Within HSE06, H$_\text{i}$–Ta$_\text{Hf}$ in monoclinic HfO$_{2}$ [P2$_{1}$/c, monoclinic] (charge -1, spin 1/2, about C1 symmetry, nucleus: Hf with 7 O at 2.07 to 2.25 Å, 3.49 Å from the atom with the most spin) (remark: hardly checked against measurements for such a metal; the isotropic part lacks core polarization) is found to have a principal component of A(¹⁷⁷Hf) with the smallest absolute value of 8.23 MHz, an intermediate-magnitude principal value of the ¹⁷⁷Hf hyperfine tensor of 8.60 MHz and a ¹⁷⁷Hf HFC principal value A$_{ii}$ (greatest in magnitude) of 9.07 MHz.